First-principles data

At the HSEsol level, a sheet of Al6Se5S (+2% biaxial strain in its plane) shows a calculated minimum direct band gap of 2.682 eV.
At the PBE level, BiAlPAs (P3m1) shows a density of 4.995 g/cm³, a mean nearest-neighbour distance of 2.537 angstrom, a lattice constant a of 3.978 angstrom, a cell length c of 8.293 angstrom and a ⟨d⟩ from the Bi site to its 4 NNs of 2.962 angstrom.
According to LDA, V3C2 (Pnma) has a density of states within about 0.4 eV of the Fermi energy of 0.624 states/eV per atom.
According to PBE+rVV10L, WReS4 (P-6m2) has a formation energy per atom of -0.60 eV/atom.
According to LDA, Pb2SnTiO6 (Pmm2) (-0.8% biaxial strain in the (001) plane) (remark: doubtful) has a directionally averaged hole effective mass (harmonic mean) of 0.627 m_0.
At the PBEsol level, ordered Zr0.75Hf0.25O2 (Amm2) (+0.75% biaxial strain in the (001) plane) shows a longest center-to-vertex distance in the O coordination polyhedron of 2.086 angstrom and an out-of-plane strain ε⊥ for the (001) orientation of -0.313 %.
According to WC, silver plumbite (C2/c) (-2% uniaxial strain along [100]) has a calculated VBM–CBM gap of 0.97 eV.
According to PBEsol, MgZnAl4Te8 (F-43m) (remark: doubtful) has a mean electronic dielectric constant ε∞ of 10.73 and an orientationally averaged refractive index in the long-wavelength limit of 3.276.